Calculated properties

Crystal	Symmetry	Method	Lowest ω_opt(Γ) (< 0 if imaginary) [1/cm]
AlMnSi	P4/nmm, #129	PET-OMat-S (machine-learned potential)	185.0